Calculated properties

We ran DFT-r2SCAN on DyRh3Si2 [P6/mmm] and found that its elastic modulus c11 is 332 GPa, its elastic modulus c12 is 87.9 GPa, its elastic modulus c13 is 129 GPa, its elastic modulus c33 is 394 GPa and its elastic modulus c44 is 99.5 GPa.
When SrAu4Al2 [No. 139] is calculated with DFT-r2SCAN, the elastic modulus c11 is 158 GPa, the elastic modulus c12 is 101 GPa, the elastic modulus c13 is 59.2 GPa, the elastic modulus c33 is 194 GPa, the elastic modulus c44 is 21.3 GPa and the elastic modulus c66 is 18.2 GPa.
When niobium trisulfide-HP [No. 11] is calculated with r2SCAN+rVV10, the elastic modulus c11 is 59.8 GPa, the elastic modulus c12 is 19.8 GPa, the elastic modulus c13 is 22.9 GPa, the elastic modulus c22 is 200 GPa, the elastic modulus c23 is 22.9 GPa and the elastic modulus c33 is 82.3 GPa.
When LaWON2 [No. 14] is calculated with DFT-r2SCAN, the elastic modulus c44 is 116 GPa, the elastic modulus c55 is 90.5 GPa, the elastic modulus c66 is 113 GPa, the elastic modulus c15 is -1.3 GPa, the elastic modulus c25 is -7.2 GPa and the elastic modulus c35 is -3.8 GPa.
We ran r2SCAN+U on Ag3CrF6 [No. 167] and found that its elastic modulus c11 is 66.3 GPa, its elastic modulus c12 is 54.0 GPa, its elastic modulus c13 is 33.6 GPa, its elastic modulus c33 is 32.4 GPa, its elastic modulus c44 is 10.5 GPa and its elastic modulus c14 is -4.5 GPa.
We ran r2SCAN+rVV10 on C9H8N4 [No. 86] and found that its elastic modulus c11 is 15.2 GPa, its elastic modulus c12 is 12.2 GPa, its elastic modulus c13 is 6.4 GPa, its elastic modulus c33 is 17.5 GPa, its elastic modulus c44 is 4.4 GPa and its elastic modulus c66 is 8.9 GPa.
We ran DFT-r2SCAN on Ba2LaBiO6 [No. 12] and found that its elastic modulus c11 is 189 GPa, its elastic modulus c12 is 64.2 GPa, its elastic modulus c13 is 89.9 GPa, its elastic modulus c22 is 181 GPa, its elastic modulus c23 is 89.3 GPa and its elastic modulus c33 is 182 GPa.
We ran r2SCAN+rVV10 on Ba2RhCu [No. 160] and found that its elastic modulus c11 is 60.0 GPa, its elastic modulus c12 is 30.2 GPa, its elastic modulus c13 is 5.3 GPa, its elastic modulus c33 is 27.6 GPa, its elastic modulus c44 is 1.0 GPa and its elastic modulus c14 is 0.8 GPa.